Simulation summary

Crystal, System, Theory, Remark, Magnetic moment of the Co solute [μB]
Co at the (11-21)[1-100] symmetric tilt boundary in hexagonal close-packed Ru, "substitutional at Ru site, 4.77 solute atoms/nm²", r2SCAN, the functionals differ on the solute's moment, 1.80
Co impurity at the fcc Cu Σ9 (114)[1-10] symmetric tilt GB, "substitutional at Cu site, 3.69 solute atoms/nm²", PBEsol, a lower structure may exist; the solute's site lies off the boundary plane, 1.56
Co substituting for Ru at the Σ3 (111)[1-10] symmetric tilt grain boundary in CsCl-type RuAl, 6.49 solute atoms per nm², r2SCAN, the functionals differ on the solute's moment, 1.21